HISS run on Al₉Mo₂Ti (Fmmm) finished: softest optical mode frequency at q = 0 (negative if unstable) = 131.6 cm-1
DFT-PBEsol run on La₂NSn (R3̄m), in the Y₂SnN lattice (remark: doubtful) finished: unscreened plasma frequency along c = 3.286 eV, ρ0λ along c = 18.00 10⁻¹⁶ Ω m²